Calculations on Au on Zn's site in zinc-blende ZnSe [F-43m] (net spin 2 μB at charge +1 and 1 μB at charge 0) with DD-r2SCAN + one-dimensional multiphonon theory with HSE06 coupling (remark: from an extrapolated curve; near or past the s-wave limit, so it only shows fast capture; such values missed their lab check badly, and real capture can be far faster) yield a direct non-radiative multiphonon capture cross-section for holes at 300 K, defect initially in charge state 0 of 5.3e-14 cm². Calculations on Ge on Ga's site next to Mn on Ga's site in wurtzite GaN [P63mc] (net spin 4 μB at charge +1 and 5 μB at charge 0) with HISS + one-dimensional multiphonon theory with HSE06 coupling (remark: such values missed their lab check badly, and real capture can be far faster) yield a direct non-radiative multiphonon capture cross-section for holes at 300 K, defect initially in charge state 0 of 3.1e-17 cm².